DFT results

Formula & Symmetry & Case & Theory & Remark & Energy relative to the P3m1 order with 14% unlike pairs [meV/atom] \\
\hline
Mo2S3Te & P-3m1 & P3m1 order with 5% unlike pairs & DFT (LDA) & doubtful: it includes the strain energy of another functional's geometry & 6.003 \\